First-principles data

[DFT-r2SCAN] rock salt chromium mononitride, -3% strain along the [111] axis, no transverse cell relaxation (remark: not the ground state; doubtful: the average over energy may be far from the value at the Fermi level itself, and can even change the other way): density of electronic states g(E) within roughly 0.2 eV on either side of the Fermi level = 0.451 states/eV per atom
[PBE+D3(BJ)] MoVS4 (P-6m2): density of electronic states g(E) within roughly 0.2 eV on either side of the Fermi level = 0.317 states/eV per atom, spin polarization P close to the Fermi level = -35.64 %, max. atomic spin moment ms = 0.677 Bohr magnetons
[DFT-PBEsol] rock-salt GeC (Fm-3m): density of electronic states g(E) within roughly 0.2 eV on either side of the Fermi level = 0.420 states/eV per atom, mean Fermi speed = 6.988 10⁵ m/s, energy per atom referenced to the P63mc structure = 756.6 meV per atom
[DFT-PBE] CsCl-type LuHg (No. 221): density of electronic states g(E) within roughly 0.2 eV on either side of the Fermi level = 0.692 states/eV per atom, mean Fermi speed = 5.075 10⁵ m/s, orientationally averaged unscreened plasma frequency = 5.077 eV, directionally averaged resistivity–mean free path product = 12.00 10⁻¹⁶ Ω m²